Computed values

N2 adsorbed on Si-terminated Mo5Si3(110) by detailed balance with unit sticking on r²SCAN+rVV10//rev-vdW-DF2 (remark: the same calculation in rev-vdW-DF2 missed its lab check on binding energies) -> log10 of the desorption rate constant in s⁻¹ (200 °C) 10.7, log10 of the desorption rate constant in s⁻¹ (300 °C) 11.5, log10 of the desorption rate constant in s⁻¹ (400 °C) 12.0
cyclo[CH(CH(CH3)2)CH2CH2CH(CH3)CH2CH2] adsorbed on Ru(10-11) by detailed balance with unit sticking on optB88-vdW//rev-vdW-DF2 (remark: the same calculation in rev-vdW-DF2 missed its lab check on binding energies) -> log10 of the desorption rate constant in s⁻¹ (200 °C) 1.8, log10 of the desorption rate constant in s⁻¹ (300 °C) 4.4, log10 of the desorption rate constant in s⁻¹ (400 °C) 6.3
Mo(321) with adsorbed Al(CH$_{3}$)$_{2}$I by detailed balance with unit sticking on r²SCAN+rVV10//rev-vdW-DF2 (remark: the same calculation in rev-vdW-DF2 missed its lab check on binding energies; some starts fell apart, so it may be short-lived) -> log10 of the desorption rate constant in s⁻¹ (200 °C) -18.5, log10 of the desorption rate constant in s⁻¹ (300 °C) -12.0, log10 of the desorption rate constant in s⁻¹ (400 °C) -7.5
CH3Cl adsorbed on Si-terminated IrSi(011) (axes b < a < c) by detailed balance with unit sticking on r²SCAN+rVV10//rev-vdW-DF2 (remark: the same calculation in rev-vdW-DF2 missed its lab check on binding energies) -> log10 of the desorption rate constant in s⁻¹ (200 °C) 9.0, log10 of the desorption rate constant in s⁻¹ (300 °C) 10.0, log10 of the desorption rate constant in s⁻¹ (400 °C) 10.6
HMe-amd adsorbed on Ni-terminated δ-Ni2Si(100) (axes b < a < c), HMe-amd: N,N'-dimethylacetamidine by detailed balance with unit sticking on rev-vdW-DF2 (remark: this method missed its lab check on binding energies) -> log10 of the desorption rate constant in s⁻¹ (200 °C) -1.5, log10 of the desorption rate constant in s⁻¹ (300 °C) 2.0, log10 of the desorption rate constant in s⁻¹ (400 °C) 4.4
cyclo[C(CH3)(SiH3)CHCHCHCH] adsorbed on Sc/Si-terminated ScSi(010) (axes c < a < b) by detailed balance with unit sticking on optB88-vdW//rev-vdW-DF2 (remark: the same calculation in rev-vdW-DF2 missed its lab check on binding energies; the program warned about an electronic state) -> log10 of the desorption rate constant in s⁻¹ (200 °C) -4.9, log10 of the desorption rate constant in s⁻¹ (300 °C) -0.8, log10 of the desorption rate constant in s⁻¹ (400 °C) 2.0
SiF$_{2}$I$_{2}$ on the Ru/Si-terminated CsCl-type RuSi(110) surface by detailed balance with unit sticking on r²SCAN+rVV10//rev-vdW-DF2 (remark: the same calculation in rev-vdW-DF2 missed its lab check on binding energies; an adsorbed state has a lower form, perhaps behind a barrier) -> log10 of the desorption rate constant in s⁻¹ (200 °C) 7.4, log10 of the desorption rate constant in s⁻¹ (300 °C) 9.0, log10 of the desorption rate constant in s⁻¹ (400 °C) 10.1
NO adsorbed on Si-terminated NiSi2(111) by detailed balance with unit sticking on rev-vdW-DF2 (remark: this method missed its lab check on binding energies; the surface itself rearranges) -> log10 of the desorption rate constant in s⁻¹ (200 °C) 0.4, log10 of the desorption rate constant in s⁻¹ (300 °C) 3.3, log10 of the desorption rate constant in s⁻¹ (400 °C) 5.4
CH$_{2}$CHCHCCH$_{2}$ adsorbed on Si-terminated PtSi(011) (axes b < a < c) by detailed balance with unit sticking on r²SCAN+rVV10//rev-vdW-DF2 (remark: the same calculation in rev-vdW-DF2 missed its lab check on binding energies) -> log10 of the desorption rate constant in s⁻¹ (200 °C) -16.2, log10 of the desorption rate constant in s⁻¹ (300 °C) -10.2, log10 of the desorption rate constant in s⁻¹ (400 °C) -5.9
SiH3OC(CH3)(CHC(CH3)(O)) adsorbed on Co(0001) by detailed balance with unit sticking on rev-vdW-DF2 (remark: this method missed its lab check on binding energies; a lower, chelated state may have been missed; some starts fell apart, so it may be short-lived) -> log10 of the desorption rate constant in s⁻¹ (200 °C) 7.9, log10 of the desorption rate constant in s⁻¹ (300 °C) 9.5, log10 of the desorption rate constant in s⁻¹ (400 °C) 10.6
CH$_{4}$ on N-terminated ε-TaN(10$\bar{1}$1) by detailed balance with unit sticking on r²SCAN+rVV10//rev-vdW-DF2 (remark: the same calculation in rev-vdW-DF2 missed its lab check on binding energies) -> log10 of the desorption rate constant in s⁻¹ (200 °C) 9.0, log10 of the desorption rate constant in s⁻¹ (300 °C) 9.9, log10 of the desorption rate constant in s⁻¹ (400 °C) 10.4
adsorbed atomic Cl on Si-terminated Mo$_{3}$Si(110) by detailed balance with unit sticking on RPBE//rev-vdW-DF2 (remark: the same calculation in rev-vdW-DF2 missed its lab check on binding energies) -> log10 of the desorption rate constant in s⁻¹ (200 °C) -16.0, log10 of the desorption rate constant in s⁻¹ (300 °C) -10.7, log10 of the desorption rate constant in s⁻¹ (400 °C) -7.1
CO$_{2}$ on a NiSi(010) surface terminated by both Ni and Si atoms (indexed with b < a < c) by detailed balance with unit sticking on rev-vdW-DF2 (remark: this method missed its lab check on binding energies) -> log10 of the desorption rate constant in s⁻¹ (200 °C) 5.3, log10 of the desorption rate constant in s⁻¹ (300 °C) 7.2, log10 of the desorption rate constant in s⁻¹ (400 °C) 8.5
W(110) with adsorbed HN(CH$_{3}$)$_{2}$ by detailed balance with unit sticking on optB88-vdW//rev-vdW-DF2 (remark: the same calculation in rev-vdW-DF2 missed its lab check on binding energies) -> log10 of the desorption rate constant in s⁻¹ (200 °C) 2.7, log10 of the desorption rate constant in s⁻¹ (300 °C) 5.1, log10 of the desorption rate constant in s⁻¹ (400 °C) 6.8
cyclo[CH2CH2CH2CHCH] adsorbed on Mo/Si-terminated tetragonal MoSi2(110) by detailed balance with unit sticking on optB88-vdW//rev-vdW-DF2 (remark: the same calculation in rev-vdW-DF2 missed its lab check on binding energies) -> log10 of the desorption rate constant in s⁻¹ (200 °C) 6.4, log10 of the desorption rate constant in s⁻¹ (300 °C) 8.5, log10 of the desorption rate constant in s⁻¹ (400 °C) 9.9
Rh(211) with adsorbed N$_{2}$H$_{4}$ by detailed balance with unit sticking on r²SCAN+rVV10//rev-vdW-DF2 (remark: the same calculation in rev-vdW-DF2 missed its lab check on binding energies; the slab's lower magnetic state isn't used) -> log10 of the desorption rate constant in s⁻¹ (200 °C) -3.3, log10 of the desorption rate constant in s⁻¹ (300 °C) 0.2, log10 of the desorption rate constant in s⁻¹ (400 °C) 2.6